Simulation summary

In-Zn-O in the amorphous phase (In:Zn at. ratio 1:1), In atom (bonded to 5 O at 2.03 to 2.54 Å), defect-free, quenched sample 5; HSE06 on r2SCAN geometries (remark: such values missed their lab check, which had only other elements; a learned potential made the glass); quadrupole coupling C_Q of ¹¹⁵In 381 MHz